Computed values

Q: What does DFT (PBEsol) give for NiIr<sub>2</sub>Cu<sub>3</sub> (space group Pmmm)?
A: The density of states within about 0.2 eV of the Fermi energy is 0.983 states/eV per atom, the G<sub>VRH</sub> is 84.03 GPa, the E<sub>Hill</sub> is 225.4 GPa, the ν (Hill average) is 0.341, the longitudinal wave velocity of the polycrystalline aggregate is 4.928 km/s and the transverse elastic wave velocity in the polycrystal is 2.419 km/s.

Task: estimate the DFT (PBEsol) result for La2HfSn2 (space group Immm).
Answer: bulk modulus B<sub>0</sub> 69 GPa

Q: What does HSE06 hybrid DFT give for ScCrO<sub>4</sub> (space group I4<sub>1</sub>/amd) (optimized from an orthorhombic Fddd starting geometry)?
A: The largest local magnetic moment (spin contribution) is 1.001 μB.

Q: What does r²SCAN+rVV10 give for PbS (space group P6<sub>3</sub>mc) ((0001) plane strained biaxially by -2%)?
A: The (0001) out-of-plane strain is 3.404 %.

Q: What does HSE06 hybrid DFT give for RhPdBi (space group P4/nmm)?
A: The computed E<sub>gap</sub> is 0.00 eV.

Q: What does r²SCAN+rVV10 give for ordered Hf<sub>0.5</sub>Ti<sub>0.5</sub>Se<sub>2</sub> (space group C2/m)?
A: The a-axis length is 13.81 angstrom, the cell parameter along the b axis is 3.659 angstrom, the c is 6.333 angstrom, the crystal density is 6.329 g/cc, the mean nearest-neighbour distance is 2.589 angstrom and the cell angle beta (conventional cell) is 117.2 deg.

Task: estimate the AM05 result for MnCo<sub>3</sub>Al<sub>2</sub> (space group P-3m1) (under uniaxial strain of -1.5% in the [0001] direction).
Answer: net magnetic moment μ 0.68 μ_B/atom

Q: What does DFT-LDA give for Ru<sub>3</sub>Ni<sub>2</sub>Cu (space group P3m1)?
A: The density of states within about 0.2 eV of the Fermi energy is 1.069 states/eV per atom.

Task: estimate the r2SCAN meta-GGA result for Ag<sub>2</sub>Cu<sub>4</sub>Ir (space group Imm2).
Answer: density of states within about 0.2 eV of the Fermi energy 0.527 states/eV per atom

Task: estimate the MACE-MPA-0 (machine-learned potential) result for Ir<sub>2</sub>PtNi (space group Cmcm) (remark: without LO-TO splitting).
Answer: highest optical phonon frequency at Γ 196 cm-1

Q: What does LDA+U give for Cu2Co2TeO6 (space group C2/m)?
A: The net magnetic moment μ is 0.55 μ_B/atom.

Q: What does MACE-MPA-0+D3(BJ) (machine-learned potential) give for YSeCl (space group Pmmn)?
A: The E<sub>form</sub> is -2.18 eV atom⁻¹.

Q: What does TASK give for LaClAt<sub>2</sub> (space group R3m)?
A: The electron effective mass is 9.18 m_e.

Q: What does r²SCAN+D3(BJ) give for CH4N2Se (space group Pmc21) (on the lattice of CH4N2S) (remark: doubtful: a control may not isolate what it is meant to, or may not be quite as described)?
A: The orientationally averaged effective hole mass (harmonic average) is 0.913 m_e.

Task: estimate the TM result for BaNbB<sub>4</sub> (space group P6/mmm).
Answer: E<sub>form</sub> -0.38 eV atom⁻¹

Q: What does r²SCAN+D3(BJ) give for Ta<sub>5</sub>Se<sub>4</sub> (space group I4/m)?
A: The density of states within about 0.2 eV of the Fermi energy is 0.466 states/eV per atom.

Task: estimate the SCAN result for BeSe<sub>2</sub> (space group Pnnm) (P = 2 GPa).
Answer: atomic volume 17.3 A^3/atom

Task: estimate the r²SCAN0 result for P<sub>2</sub>Se<sub>3</sub> (space group P-3m1) (same cell size and shape as As<sub>2</sub>Se<sub>3</sub>).
Answer: computed E<sub>gap</sub> 1.18 eV

Task: estimate the DFT (PBEsol) result for IrIn2BiO8 (space group Cmmm) (+1.6% biaxial strain in the (001) plane).
Answer: density of states within about 0.4 eV of the Fermi energy 0.285 states/eV per atom, DOS spin polarization near E<sub>F</sub> 10.51 %, largest local magnetic moment (spin contribution) 0.812 μB, energy relative to the unstrained structure 4.585 meV atom⁻¹ and direction-averaged in-plane stress σ<sub>ip</sub> (positive for tension) 3.906 GPa

Task: estimate the SevenNet-l3i5 (machine-learned potential) result for hexagonal CrSi<sub>2</sub> (+1% strain along [0001], no Poisson relaxation).
Answer: wavenumber of the lowest-lying optical phonon at the Brillouin zone centre (negative if imaginary) 124.9 cm-1

Q: What does DFT (PBEsol) give for CaAlGe (space group P-6m2) (same cell size and shape as BaAlGe)?
A: The mean nearest-neighbour distance is 2.855 angstrom and the average distance from the Ca site to its 12 nearest neighbors is 3.562 angstrom.

Task: estimate the MGGAC result for Pr2O2S (space group P-3m1) (+1.5% biaxial strain in the (11-20) plane).
Answer: net magnetic moment μ 0.80 μ_B/atom

Q: What does r²SCAN+SOC give for MnB<sub>4</sub> (space group Immm)?
A: The net magnetic moment μ is 0.13 μ_B/atom.

Task: estimate the SevenNet-l3i5 (machine-learned potential) result for Pd<sub>7</sub>Au<sub>2</sub> (space group P-31m).
Answer: C44 36.15 GPa, ν (Hill average) 0.380, longitudinal wave velocity of the polycrystalline aggregate 4.059 km/s, transverse elastic wave velocity in the polycrystal 1.787 km/s and Debye temperature (elastic) 238.2 K

Q: What does DFT (PBEsol) give for CdGaSbS (space group R3m) ((11-20) plane strained biaxially by -1.5%)?
A: The energy relative to the unstrained structure is 4.362 meV atom⁻¹ and the direction-averaged in-plane stress σ<sub>ip</sub> (positive for tension) is -1.626 GPa.

Task: estimate the SevenNet-l3i5 (machine-learned potential) result for Co<sub>3</sub>N (space group P6<sub>3</sub>22) ((11-20) plane strained biaxially by -1.5%).
Answer: energy relative to the unstrained structure 2.253 meV atom⁻¹ and direction-averaged in-plane stress σ<sub>ip</sub> (positive for tension) -2.405 GPa

Q: What does PET-OMat-S (machine-learned potential) give for Sc<sub>2</sub>Cu<sub>2</sub>S<sub>5</sub> (space group P4<sub>2</sub>/m)?
A: The E<sub>form</sub> is -0.91 eV atom⁻¹.

Q: What does DFT-LDA give for Ni<sub>2</sub>AuIn<sub>2</sub> (space group P3m1) (remark: doubtful: it includes the strain energy of another functional's geometry)?
A: The E<sub>form</sub> is -0.20 eV atom⁻¹.

Q: What does rev-vdW-DF2 give for P8Se11S (space group P1)?
A: The computed E<sub>gap</sub> is 1.45 eV.

Q: What does r2SCAN meta-GGA give for MnFeGe<sub>2</sub> (space group P4/mmm) ((100) plane strained biaxially by -1.5%) (remark: doubtful: this method may have relaxed the cell to another structure than the given one)?
A: The net magnetic moment μ is 1.50 μ_B/atom.

Q: What does SevenNet-0 (machine-learned potential) give for Ta<sub>2</sub>Ag<sub>9</sub>Ni (space group P4/mmm) (remark: doubtful: it relaxed to a cell whose proportions differ from the given one's by over 8%)?
A: The bulk modulus B<sub>0</sub> is 107 GPa.

Task: estimate the PBEsol+DMFT result for FeCo<sub>3</sub>Si<sub>2</sub> (space group C2/m) (P = 5 GPa).
Answer: max. long-lived d moment (PM state) 2.112 μB and maximum instantaneous local moment of a d shell 2.430 μB